DFT results

melt-quenched amorphous Te0.57Ge0.3Se0.13 by r²SCAN+rVV10 (remark: a learned potential made the glass) => density d 5.23 g/cm³